Computed values

Formula  System  Functional  Remark  Result
a-InGaZnO₄ (cooling rate 270 K/ps)  In atom (bonded to 6 O; 3.54 Å from the defect) at interstitial H (charge -1; as a hydroxyl; nearest metals Zn at 2.6 Å, In at 2.7 Å, In at 2.7 Å, In at 2.7 Å and In at 2.9 Å)  DFT-r2SCAN  not checked against measurements; a learned potential made the glass; it may ionize in a larger cell; metals trap two of the electrons, and in HSE06 such forms are almost never as stable as charge +1; without the cell's charged background, about 0.2 eV higher per unit of positive charge; with the core hole its sign may differ  In 1s XPS binding energy shift (initial-state approximation) referenced to the mean of all In sites in the defect-free film -0.08 eV; defect-induced initial-state shift in the In 1s binding energy of the same atom 0.07 eV
amorphous-phase In₂O₃  In atom (bonded to 5 O and 1 H; to 6 O without the defect; 1.92 Å from the defect) at an O vacancy holding one H (charge -1; as H on metal; the missing O was bonded to 3 In; nearest metals In at 1.8 Å, In at 1.9 Å, In at 2.2 Å, In at 3.5 Å and In at 3.5 Å)  DFT-r2SCAN  not checked against measurements; a learned potential made the glass; it may ionize in a larger cell; metals trap two of the electrons, and in HSE06 such forms are almost never as stable as charge +1; without the cell's charged background, about 0.2 eV higher per unit of positive charge; with the core hole its sign may differ  In 1s XPS binding energy shift (initial-state approximation) referenced to the mean of all In sites in the defect-free film -0.07 eV; defect-induced initial-state shift in the In 1s binding energy of the same atom 0.28 eV
amorphous 10:1:1 indium-gallium-zinc oxide  In atom (bonded to 6 O; 3.42 Å from the defect) at an O vacancy holding one H (charge +1; as H on metal; the missing O was bonded to 4 In; nearest metals In at 2.2 Å, In at 2.2 Å, In at 2.3 Å, In at 2.3 Å and In at 3.4 Å)  DFT-r2SCAN  not checked against measurements; a learned potential made the glass; without the cell's charged background, about 0.2 eV higher per unit of positive charge; with the core hole its sign may differ  In 1s XPS binding energy shift (initial-state approximation) referenced to the mean of all In sites in the defect-free film 0.14 eV; defect-induced initial-state shift in the In 1s binding energy of the same atom 0.02 eV
amorphous ternary oxide containing indium and zinc in a mole ratio of 5 to 1  In atom (bonded to 5 O; 3.87 Å from the defect) at interstitial H (charge +1; as a hydroxyl; nearest metals Zn at 2.6 Å, In at 2.7 Å, Zn at 2.8 Å, In at 2.9 Å and In at 3.2 Å)  DFT-r2SCAN  not checked against measurements; a learned potential made the glass; without the cell's charged background, about 0.2 eV higher per unit of positive charge; with the core hole its sign may differ  In 1s XPS binding energy shift (initial-state approximation) referenced to the mean of all In sites in the defect-free film 0.02 eV; defect-induced initial-state shift in the In 1s binding energy of the same atom -0.02 eV
amorphous ternary oxide containing indium and gallium in a mole ratio of 1 to 5  In atom (with a share of the trapped electrons; neighbours O at 2.18, 2.18, 2.23 and 2.42 Å; nearest metal Ga at 2.64 Å; 1.52 Å from the defect) at an O vacancy (charge 0; the missing O was bonded to 1 In and 2 Ga; nearest metals In at 1.5 Å, Ga at 1.8 Å, Ga at 2.5 Å, Ga at 3.4 Å and Ga at 3.7 Å)  DFT-r2SCAN  not checked against measurements; a learned potential made the glass; with the core hole its sign may differ  In 1s XPS binding energy shift (initial-state approximation) referenced to the mean of all In sites in the defect-free film 0.46 eV; defect-induced initial-state shift in the In 1s binding energy of the same atom 0.38 eV
amorphous 2:1:1 indium-gallium-zinc oxide  In atom (bonded to 6 O; 3.15 Å from the defect) at interstitial H (charge -1; as a hydroxyl; nearest metals Zn at 2.1 Å, Zn at 2.3 Å, Ga at 2.3 Å, In at 2.7 Å and In at 3.0 Å)  DFT-r2SCAN  not checked against measurements; a learned potential made the glass; it may ionize in a larger cell; metals trap two of the electrons, and in HSE06 such forms are almost never as stable as charge +1; without the cell's charged background, about 0.2 eV higher per unit of positive charge; with the core hole its sign may differ  In 1s XPS binding energy shift (initial-state approximation) referenced to the mean of all In sites in the defect-free film -0.73 eV; defect-induced initial-state shift in the In 1s binding energy of the same atom -0.22 eV
amorphous 4:1:1 indium-gallium-zinc oxide  In atom (bonded to 6 O; 3.66 Å from the defect) at an O vacancy holding one H (charge -1; as H on metal; the missing O was bonded to 3 In and 1 Zn; nearest metals Zn at 1.6 Å, In at 2.1 Å, In at 2.2 Å, In at 3.6 Å and In at 3.7 Å)  DFT-r2SCAN  not checked against measurements; a learned potential made the glass; it may ionize in a larger cell; metals trap two of the electrons, and in HSE06 such forms are almost never as stable as charge +1; includes a lasting rearrangement of the glass; without the cell's charged background, about 0.2 eV higher per unit of positive charge; with the core hole its sign may differ  In 1s XPS binding energy shift (initial-state approximation) referenced to the mean of all In sites in the defect-free film -0.58 eV; defect-induced initial-state shift in the In 1s binding energy of the same atom -0.44 eV
amorphous In-Ga-Zn oxide (In:Ga:Zn = 2:2:1)  In atom (neighbours O at 2.11, 2.13, 2.21, 2.22, 2.39 and 2.40 Å; nearest metal Ga at 3.10 Å), defect-free, quenched sample 3  DFT-r2SCAN  not checked against measurements; a learned potential made the glass  In 1s XPS binding energy shift (initial-state approximation) referenced to the mean of all In sites in the defect-free film 0.25 eV
amorphous ternary oxide containing indium and gallium in a mole ratio of 1 to 2  In atom (bonded to 5 O; 3.14 Å from the defect) at an O vacancy holding two H (charge +2; as one H on metal and a hydroxyl; the missing O was bonded to 1 In and 2 Ga; nearest metals Ga at 1.8 Å, In at 2.1 Å, Ga at 2.2 Å, In at 3.3 Å and Ga at 3.6 Å)  DFT-r2SCAN  not checked against measurements; a learned potential made the glass; the structure isn't a minimum in HSE06; without the cell's charged background, about 0.2 eV higher per unit of positive charge; with the core hole its sign may differ  In 1s XPS binding energy shift (initial-state approximation) referenced to the mean of all In sites in the defect-free film 0.23 eV; defect-induced initial-state shift in the In 1s binding energy of the same atom -0.05 eV
amorphous 5:1:6 indium-gallium-zinc oxide  In atom (bonded to 5 O; 3.95 Å from the defect) at an O vacancy holding one H (charge +1; as H on metal; the missing O was bonded to 2 In and 2 Zn; nearest metals Zn at 2.0 Å, In at 2.3 Å, Zn at 2.4 Å, In at 2.5 Å and Zn at 2.9 Å)  DFT-r2SCAN  not checked against measurements; a learned potential made the glass; without the cell's charged background, about 0.2 eV higher per unit of positive charge; with the core hole its sign may differ  In 1s XPS binding energy shift (initial-state approximation) referenced to the mean of all In sites in the defect-free film -0.32 eV; defect-induced initial-state shift in the In 1s binding energy of the same atom 0.05 eV
amorphous 3:1:2 indium-gallium-zinc oxide  In atom (bonded to 5 O and 1 H; to 6 O without the defect; 2.08 Å from the defect) at an O vacancy holding one H (charge -1; as H on metal; the missing O was bonded to 3 In and 1 Zn; nearest metals In at 1.7 Å, In at 2.1 Å, In at 2.5 Å, In at 2.7 Å and Zn at 3.7 Å)  DFT-r2SCAN  not checked against measurements; a learned potential made the glass; it may ionize in a larger cell; metals trap two of the electrons, and in HSE06 such forms are almost never as stable as charge +1; without the cell's charged background, about 0.2 eV higher per unit of positive charge; with the core hole its sign may differ  In 1s XPS binding energy shift (initial-state approximation) referenced to the mean of all In sites in the defect-free film -0.13 eV; defect-induced initial-state shift in the In 1s binding energy of the same atom 0.25 eV
amorphous 2:1:2 indium-gallium-zinc oxide  In atom (bonded to 5 O; 3.08 Å from the defect) at interstitial H (charge -1; as a hydroxyl; nearest metals Zn at 2.5 Å, In at 2.7 Å, Ga at 2.7 Å, Ga at 2.9 Å and Ga at 3.0 Å)  DFT-r2SCAN  not checked against measurements; a learned potential made the glass; it may ionize in a larger cell; metals trap two of the electrons, and in HSE06 such forms are almost never as stable as charge +1; includes a lasting rearrangement of the glass; without the cell's charged background, about 0.2 eV higher per unit of positive charge; with the core hole its sign may differ  In 1s XPS binding energy shift (initial-state approximation) referenced to the mean of all In sites in the defect-free film -0.31 eV; defect-induced initial-state shift in the In 1s binding energy of the same atom -0.10 eV
amorphous 3:1:1 indium-gallium-zinc oxide  In atom (bonded to 5 O; 3.88 Å from the defect) at interstitial H (charge +1; as a hydroxyl; nearest metals Ga at 2.6 Å, In at 2.6 Å, In at 2.6 Å, In at 3.0 Å and Zn at 3.2 Å)  DFT-r2SCAN  not checked against measurements; a learned potential made the glass; without the cell's charged background, about 0.2 eV higher per unit of positive charge; with the core hole its sign may differ  In 1s XPS binding energy shift (initial-state approximation) referenced to the mean of all In sites in the defect-free film -0.02 eV; defect-induced initial-state shift in the In 1s binding energy of the same atom 0.01 eV
amorphous 1:2:1 indium-gallium-zinc oxide  In atom (bonded to 5 O; 2.83 Å from the defect) at interstitial H (charge -1; as H on metal; nearest metals Ga at 1.5 Å, Ga at 2.7 Å, In at 2.8 Å, Ga at 3.0 Å and Ga at 3.0 Å)  DFT-r2SCAN  not checked against measurements; a learned potential made the glass; usually not the lowest form at this charge; includes a lasting rearrangement of the glass; without the cell's charged background, about 0.2 eV higher per unit of positive charge; with the core hole its sign may differ  In 1s XPS binding energy shift (initial-state approximation) referenced to the mean of all In sites in the defect-free film 0.30 eV; defect-induced initial-state shift in the In 1s binding energy of the same atom 0.19 eV
amorphous ternary oxide containing indium and zinc in a mole ratio of 1 to 2  In atom (bonded to 6 O; 3.66 Å from the defect) at an O vacancy holding one H (charge +1; as H on metal; the missing O was bonded to 2 In and 2 Zn; nearest metals Zn at 1.9 Å, In at 2.1 Å, In at 2.3 Å, Zn at 2.9 Å and Zn at 3.5 Å)  DFT-r2SCAN  not checked against measurements; a learned potential made the glass; without the cell's charged background, about 0.2 eV higher per unit of positive charge; with the core hole its sign may differ  In 1s XPS binding energy shift (initial-state approximation) referenced to the mean of all In sites in the defect-free film 0.00 eV; defect-induced initial-state shift in the In 1s binding energy of the same atom 0.05 eV
amorphous 4:2:3 indium-gallium-zinc oxide  In atom (bonded to 6 O; 3.57 Å from the defect) at an O vacancy holding one H (charge +1; as H on metal; the missing O was bonded to 3 In and 1 Zn; nearest metals In at 2.1 Å, In at 2.3 Å, Zn at 2.4 Å, In at 2.7 Å and Zn at 3.1 Å)  DFT-r2SCAN  not checked against measurements; a learned potential made the glass; without the cell's charged background, about 0.2 eV higher per unit of positive charge; with the core hole its sign may differ  In 1s XPS binding energy shift (initial-state approximation) referenced to the mean of all In sites in the defect-free film 0.15 eV; defect-induced initial-state shift in the In 1s binding energy of the same atom 0.12 eV
amorphous ternary oxide containing indium and zinc in a mole ratio of 1 to 3  In atom (bonded to 5 O; 2.20 Å from the defect) at an O vacancy (charge +2; the missing O was bonded to 2 In and 2 Zn; nearest metals In at 2.2 Å, Zn at 2.5 Å, Zn at 2.5 Å, In at 2.7 Å and In at 3.2 Å)  DFT-r2SCAN  not checked against measurements; a learned potential made the glass; without the cell's charged background, about 0.2 eV higher per unit of positive charge; with the core hole its sign may differ  In 1s XPS binding energy shift (initial-state approximation) referenced to the mean of all In sites in the defect-free film 0.30 eV; defect-induced initial-state shift in the In 1s binding energy of the same atom 0.17 eV
amorphous 1:1:2 indium-gallium-zinc oxide  In atom (bonded to 5 O and 1 H; to 6 O without the defect; 1.99 Å from the defect) at an O vacancy holding one H (charge +1; as H on metal; the missing O was bonded to 2 In and 2 Zn; nearest metals Zn at 1.8 Å, In at 2.1 Å, In at 2.3 Å, Zn at 2.5 Å and In at 3.1 Å)  DFT-r2SCAN  not checked against measurements; a learned potential made the glass; without the cell's charged background, about 0.2 eV higher per unit of positive charge; with the core hole its sign may differ  In 1s XPS binding energy shift (initial-state approximation) referenced to the mean of all In sites in the defect-free film 0.35 eV; defect-induced initial-state shift in the In 1s binding energy of the same atom 0.23 eV
amorphous ternary oxide containing indium and gallium in a mole ratio of 3 to 1  In atom (bonded to 6 O; 3.73 Å from the defect) at an O vacancy holding one H (charge +1; as H on metal; the missing O was bonded to 3 In; nearest metals In at 2.0 Å, In at 2.1 Å, In at 2.2 Å, In at 3.7 Å and In at 3.7 Å)  DFT-r2SCAN  not checked against measurements; a learned potential made the glass; without the cell's charged background, about 0.2 eV higher per unit of positive charge; with the core hole its sign may differ  In 1s XPS binding energy shift (initial-state approximation) referenced to the mean of all In sites in the defect-free film 0.10 eV; defect-induced initial-state shift in the In 1s binding energy of the same atom 0.09 eV
amorphous In-Ga oxide (In:Ga = 1:1)  In atom (bonded to 6 O; 3.97 Å from the defect) at an O vacancy holding one H (charge +1; as H on metal; the missing O was bonded to 2 In and 1 Ga; nearest metals In at 1.8 Å, In at 2.0 Å, Ga at 2.8 Å, In at 3.6 Å and Ga at 3.7 Å)  DFT-r2SCAN  not checked against measurements; a learned potential made the glass; includes a lasting rearrangement of the glass; without the cell's charged background, about 0.2 eV higher per unit of positive charge; with the core hole its sign may differ  In 1s XPS binding energy shift (initial-state approximation) referenced to the mean of all In sites in the defect-free film -0.05 eV; defect-induced initial-state shift in the In 1s binding energy of the same atom -0.61 eV
amorphous ternary oxide containing indium and zinc in a mole ratio of 2 to 1  In atom (bonded to 5 O; 2.61 Å from the defect) at an O vacancy holding one H (charge +1; as H on metal; the missing O was bonded to 4 In; nearest metals In at 2.1 Å, In at 2.2 Å, In at 2.6 Å, In at 3.0 Å and In at 3.5 Å)  DFT-r2SCAN  not checked against measurements; a learned potential made the glass; without the cell's charged background, about 0.2 eV higher per unit of positive charge; with the core hole its sign may differ  In 1s XPS binding energy shift (initial-state approximation) referenced to the mean of all In sites in the defect-free film 0.32 eV; defect-induced initial-state shift in the In 1s binding energy of the same atom 0.36 eV